DFT results

HSE12s run on YbCsS₂ (#166), (11-20) surface plane, thickness t = 5.9 Å (remark: 4f levels left out) finished: electron affinity χ = 1.7 eV
HSE06 run on Pb₃O₄ (#135), Ir incorporated on the Pb sublattice (6-fold site), sublattice concentration 1/12 finished: calculated widest DOS gap near the Fermi level EF = 1.264 eV, calculated energy gap between occupied and unoccupied states = 1.264 eV, net spin magnetization integrated over the cell = 1 Bohr magnetons, highest spin moment of any atom = 0.564 Bohr magnetons [measured: undoped Pb3O4 (red lead, P42/mbc): band gap 2.14 eV]